First-principles data

Cs2K2HgSb2 (cesium potassium mercury antimonide) (space group No. 166), (11-20) facet, film 15.2 angstroms in thickness by HSE -> surface energy γ 0.20 J m-2